compound  space group  functional  ΔEf [eV atom⁻¹]  expt.
rhombohedral BaTeO3  R3m  DFT (PBE)  -1.83  -
Tl2S  P31m  r2SCAN+rVV10  -0.42  Tl2S (R-3): formation enthalpy = -22.7 kcal/mol (298 K)
Cu3Si4P7  Imm2  r2SCAN meta-GGA  -0.22  -
orthorhombic KTi3Bi3Te  Fmmm  r2SCAN meta-GGA  -0.47  -
rhombohedral KSnF3  R3c  rev-vdW-DF2  -2.60  -
monoclinic Li2Zr5S8  C2/m  r2SCAN meta-GGA  -1.78  -
rhombohedral NaLi3(NO3)4  R32  r2SCAN meta-GGA  -1.01  -
RaAc3  Pm-3m  r2SCAN meta-GGA  0.13  -